Calculated properties

formula; space group; functional; average bond length from Cd to its 3 closest atoms [angstrom]
NbMnCdZnO6; P1; DFT-HSE06; 2.166